Computed values

Formula; Symmetry; Functional; Remark; Directional harmonic mean hole mass ⟨1/mh*⟩⁻¹ [m_e]
strontium hafnium zirconium oxide (Sr2HfZrO6); P4/mmm, no. 123; r²SCAN; doubtful; 1.252